DFT results

We ran r²SCAN on Ge4Sn (space group I-4m2) and found that its lowest optical phonon at the zone centre (negative if imaginary) is 49.85 cm⁻¹.
We ran PET-OMat-S (machine-learned potential) on Hf2NP (space group R-3m) and found that its lowest optical phonon at the zone centre (negative if imaginary) is 110.3 cm⁻¹.
When Ti4Mo2CN (space group P-3m1) is calculated with PET-MAD-S 1.6 (machine-learned potential), the lowest optical phonon at the zone centre (negative if imaginary) is -48.18 cm⁻¹.
When InGaAlN3 (space group Cm) is calculated with PET-OMat-S+D3(BJ) (machine-learned potential), the lowest optical phonon at the zone centre (negative if imaginary) is 92.05 cm⁻¹.
When θ-TaN (space group P-6m2) is calculated with r²SCAN, the lowest optical phonon at the zone centre (negative if imaginary) is 527.3 cm⁻¹.
When Mg3ZnO4 (space group Cmmm) is calculated with SevenNet-0 (machine-learned potential), the lowest optical phonon at the zone centre (negative if imaginary) is 149.3 cm⁻¹.
When NiSi (space group Pmmn) (-1.2% uniaxial strain along [010]) is calculated with GGA-PBEsol, the lowest optical phonon at the zone centre (negative if imaginary) is 183.9 cm⁻¹.
When GeZrSi2O8 (space group I-4m2) is calculated with MACE-MPA-0 (machine-learned potential), the lowest optical phonon at the zone centre (negative if imaginary) is -124.6 cm⁻¹.
When rock-salt SrTe (space group Fm-3m) (+1.6% biaxial strain in the (001) plane) is calculated with DFT-LDA, the lowest optical phonon at the zone centre (negative if imaginary) is 111.5 cm⁻¹.
When CaTiO2Se (space group P3m1) is calculated with MACE-MPA-0 (machine-learned potential), the lowest optical phonon at the zone centre (negative if imaginary) is 144.2 cm⁻¹.
When Pb3Se2Te (space group P-3m1) (+1.5% biaxial strain in the (0001) plane) is calculated with GGA-PBEsol, the lowest optical phonon at the zone centre (negative if imaginary) is 34.57 cm⁻¹.
When ordered Cd2Sn0.5Si0.5O4 (space group P2/m) is calculated with MACE-MPA-0 (machine-learned potential), the lowest optical phonon at the zone centre (negative if imaginary) is -191.6 cm⁻¹.
We ran PW91 on MgSc2Al (space group Fm-3m) and found that its lowest optical phonon at the zone centre (negative if imaginary) is 206.8 cm⁻¹.
We ran GGA-PBE on cubic SrSnO3 (space group Pm-3m) (+1% uniaxial strain along [001]) and found that its lowest optical phonon at the zone centre (negative if imaginary) is 40.29 cm⁻¹, its mean electronic relative permittivity is 4.464 and its long-wavelength refractive index (mean over directions) is 2.113.
We ran MACE-MPA-0+D3(BJ) (machine-learned potential) on Ca3SiSe (space group Imma) and found that its lowest optical phonon at the zone centre (negative if imaginary) is -55.70 cm⁻¹.
We ran GGA-PBE on VNiSi (space group F-43m) and found that its lowest optical phonon at the zone centre (negative if imaginary) is 268.9 cm⁻¹.
When LiCuIn2Se4 (space group I-4) (-3.6% biaxial strain in the (001) plane, other dimensions held) is calculated with GGA-PBE, the lowest optical phonon at the zone centre (negative if imaginary) is 50.77 cm⁻¹.
We ran MACE-MPA-0 (machine-learned potential) on EuSrTi2O6 (space group I-42m) and found that its lowest optical phonon at the zone centre (negative if imaginary) is -42.09 cm⁻¹.
We ran MACE-MPA-0 (machine-learned potential) on ThGa2 (space group I41/amd) (-0.8% biaxial strain in the (001) plane) and found that its lowest optical phonon at the zone centre (negative if imaginary) is 57.84 cm⁻¹.
When CaF2-type CoSi2 (-0.8% biaxial strain in the (001) plane) is calculated with vdW-DF2, the lowest optical phonon at the zone centre (negative if imaginary) is 281.7 cm⁻¹.
When cubic BaF2 (space group Fm-3m) (+1.6% uniaxial strain along [111], other dimensions held) is calculated with GGA-PBE, the lowest optical phonon at the zone centre (negative if imaginary) is 151.3 cm⁻¹ and the mean electronic relative permittivity is 2.317. In experiments on unstrained BaF2 (Fm-3m), the electronic permittivity is 2.16.
When Zr3TaSi8 (space group C222) is calculated with PET-OMat-S (machine-learned potential), the lowest optical phonon at the zone centre (negative if imaginary) is 126.0 cm⁻¹.
When ferroelectric orthorhombic HfO2 (+0.8% uniaxial strain along [100]) is calculated with GGA-PBEsol, the lowest optical phonon at the zone centre (negative if imaginary) is 119.4 cm⁻¹.
When cubic Ag2O (-1.6% biaxial strain in the (110) plane) is calculated with MACE-MPA-0+D3(BJ) (machine-learned potential), the lowest optical phonon at the zone centre (negative if imaginary) is 25.00 cm⁻¹.